* monoclinic In2Al3PAs4(010) slab (space group Cm, #8), 4.1 Å thick: HSE average nearest-neighbor distance 2.405 Å, slab thickness d between the centres of the outermost atoms 3.059 Å, smallest interatomic separation 2.287 Å
* triclinic Nb2AgF12 (space group P-1, #2), free-standing 2D crystal, 2 monolayers: r²SCAN+D3(BJ) average nearest-neighbor distance 1.918 Å, separation of the outermost nuclei along the surface normal 16.53 Å, average spacing between adjacent layers 8.702 Å